DFT results

formula	symmetry	method	result
KGaSe2	I-42d	MS2	computed smallest direct gap 2.316 eV
Lu2ScCuO6	P-1	DFT-HSE06	computed smallest direct gap 2.286 eV; median energy of the optical transitions 8.345 eV